LAK on r²SCAN geometries gives an O atom (bonded to 1 In and 3 Ga; 3.99 Å from the defect) at interstitial H (charge -1; as H on metal; nearest metals Ga at 1.7 Å, In at 2.3 Å, Ga at 2.5 Å, Ga at 2.6 Å and Zn at 3.1 Å) in amorphous InGaZnO4 (cooled at 270 K/ps) (remark: such values missed their lab check; a learned potential made the glass; usually not the lowest form at this charge) a ¹⁷O quadrupolar coupling constant C_Q of -1.33 MHz.